Computed values

With mTASK, we obtain for C₁₄H₄S₁₂ (No. 2) (-2% isotropic strain within the (001) plane) a calculated E_gap of 1.83 eV. Calculations on intermetallic Ni₃Pt₄Cu (No. 123) (pressure: 2.5 GPa) with PBEsol+DMFT yield a calculated E_gap of 0.00 eV. Calculations on SrPb2Te2Se (Immm) with GLLB-SC yield a calculated E_gap of 2.07 eV. Calculations on Li2MgPbS4 (I-4) with HSE06 yield a calculated E_gap of 2.61 eV.